Calculated properties

r²SCAN+SOC run on WMoC₂ (space group Pmm2, no. 25) finished: density of states within about 0.4 eV of the Fermi energy = 0.171 states/eV per atom
LDA run on TaW₃Se₄Te₄ (space group P3m1, no. 156), bromine atom occupying a tellurium lattice site (site 2 of 4), 1 in every 12 substituted finished: density of states within about 0.4 eV of the Fermi energy = 0.403 states/eV per atom
PBE run on triniobium octachloride (Nb₃Cl₈) (space group P3̄m1, no. 164), neutral chlorine monovacancy (site 4 of 4), 44 atoms/cell (remark: doubtful) finished: density of states within about 0.4 eV of the Fermi energy = 0.301 states/eV per atom
PBE run on WGeSi (space group I4mm, no. 107), arsenic atom occupying a silicon lattice site, 1 in every 9 substituted finished: density of states within about 0.4 eV of the Fermi energy = 0.217 states/eV per atom
LDA run on NaHg (space group Cmcm, no. 63), cadmium atom occupying a sodium lattice site (14-fold site), 25% Cd doping (remark: doubtful: it relaxed to a cell whose proportions differ from the given one's by over 8%) finished: density of states within about 0.4 eV of the Fermi energy = 0.320 states/eV per atom
LDA run on BiVS₄ (space group P6̄m2, no. 187), cadmium atom occupying a bismuth lattice site, 1 in every 4 substituted finished: density of states within about 0.4 eV of the Fermi energy = 0.761 states/eV per atom, net spin magnetic moment per cell = 0.000 μ_B, largest local magnetic moment (spin contribution) = 0.000 μ_B
PBEsol run on CaZn₃Cu₂ (space group P6/mmm, no. 191) finished: density of states within about 0.4 eV of the Fermi energy = 0.436 states/eV per atom
PBEsol run on Ag (space group Fm-3m), Au substituting for Ag, 1 in 27 (remark: doubtful) finished: density of states within about 0.4 eV of the Fermi energy = 0.286 states/eV per atom